{"formula": "vanadyl arsenate", "sg": "No. 9", "xc": "r2SCAN meta-GGA", "me* [m0]": 3.40}
{"formula": "BaBiCdK2Sb", "sg": "No. 26", "xc": "r2SCAN+rVV10", "me* [m0]": 0.09}